Crystal & System & Functional & Remark & Average Bader charge before modification on lifted surface N bonded to 1 added H [e] & Bader charge after modification (mean), lifted surface N bonded to 1 added H [e] & Average length of the intact N–Ga back bonds before surface modification (lifted surface N bonded to 1 added H) [Å] & Average length of the remaining back bonds to Ga on the modified surface, for lifted surface N binding 1 added H [Å] \\
\hline
GaN(10-10) terminated by one OH per top Ga and one H per top N, loaded with 4.1 HF/nm² & 0.99 nm² surface cell & r²SCAN+rVV10 & a rebuilt layer, which a real surface needn't reach & -1.51 & -1.26 & 1.951 & 1.954 \\